Simulation summary

r2SCAN molecular dynamics run on HfO2(-111) (monoclinic), bare then modified, O ⟶ 2 F at 0.8 nm⁻², recoil ejection of HfF from the surface, Hf at z_top − 1.59 Å (z_top = highest atom), HfF kicked as one unit along the outward normal with its shared ligands, bonded to the surface via 6 Hf-O and 2 F-Hf, A = 1.31 nm², T = 0 K, 22.75 eV recoil, single trajectory (remark: may be off, as the trajectory didn't conserve energy well) finished: ΔPE at 12.67 fs = 1.73 eV, ΔPE at 22.8 fs = 3.36 eV, ΔPE at 35.78 fs = 5.39 eV, ΔPE at 49.22 fs = 7.02 eV, ΔPE at 64.9 fs = 8.98 eV, ΔPE at 82.01 fs = 11.10 eV
r2SCAN molecular dynamics run on (100)-oriented Si slab with a 2×1 reconstruction and every dimer atom singly terminated by H, one impact of a neutral 25 eV Ne atom, perpendicular incidence, path 1.92 Å from one Si lying 1.2 Å below the top and 0.14 Å from a second Si lying 2.5 Å below the top, slab temperature 0 K, depths referenced to the highest host atom, positive downward (remark: one trajectory, not a mean) finished: ΔPE at 217.2 fs = 13.19 eV, ΔPE at 259 fs = 12.37 eV